Simulation summary

Compound; Space group; System; Method; Result; expt.
Hf8N5; P-4m2; +3.6% uniaxial strain along [001]; PET-OMat-S (machine-learned potential); volume per atom 14.6 Å3/atom; -
rhombohedral RuBiO3; #160; -; PBEsol; D(E) averaged from about 0.2 eV below to about 0.2 eV above EF 0.596 states/eV per atom; -
W3Mo2; Fmmm; +1% biaxial strain in the (001) plane; PBEsol; "D(E) averaged from about 0.2 eV below to about 0.2 eV above EF 0.517 states/eV per atom; strain energy 4.914 meV per atom; average in-plane stress (σxx + σyy)/2 (tensile > 0) 5.090 GPa"; -
wurtzite indium antimonide; -; -; MACE-MPA-0 (machine-learned potential); "Voigt–Reuss–Hill shear modulus 17.86 GPa; VRH-averaged elastic modulus E 46.58 GPa; elastic tensor component C11 63.93 GPa; elastic tensor component C12 32.97 GPa; elastic tensor component C13 21.78 GPa; elastic tensor component C33 75.07 GPa"; "InSb (F-43m): shear modulus = 23 GPa (isotropic average); InSb (zincblende, F-43m): Young's modulus = 61.9 GPa (isotropic polycrystal average)"